## TiCo2Rh (P4/mmm), no spin
r²SCAN results
cell volume per atom: 12.1 Å³/atom

## Hf3Ir3Ge2Si (P-62m)
GGA-PBEsol results
ΔEf: -0.96 eV/atom

## K2Li2SrP2 (R-3m)
r²SCAN+rVV10 results
magnetic moment: 0.00 μB/atom

## Li₅P (P3̄m1)
r²SCAN results
magnetic moment: 0.00 μB/atom

## Zr5RuSb3 (P-62m), no spin
r²SCAN results
cell volume per atom: 21.3 Å³/atom

## BaAc2Te2Se (Immm)
r²SCAN+rVV10 results
cell volume per atom: 36.5 Å³/atom

## TlBaI₃ (Pnma)
r²SCAN+rVV10 results
mass density: 5.59 g/cm³
decomposition energy (negative if stable): 16 meV atom⁻¹
atomisation energy per atom: 3.32 eV/atom

## Hf₂SiO₆ (P312)
r²SCAN results
remark: without LO-TO splitting
highest phonon wavenumber at q = 0 (without LO–TO splitting): 768 cm-1

## BeO (F4̄3m), temperature: 300
r²SCAN results
c-axis κ_lat at 300 K from first-principles Boltzmann transport (r²SCAN): 458.44 W/m-K
measured: BeO (P63mc): thermal conductivity 240 W/(m K) (99.5% pure ceramic)

## K₂SrIr (P3̄m1)
r²SCAN results
ΔEf: -0.15 eV/atom

## Au₂Zn₂Sn (I4/mmm)
r²SCAN results
cell volume per atom: 18.7 Å³/atom

## MgTiN₂ (Pmmn)
r²SCAN results
electron band mass: 0.45 m_0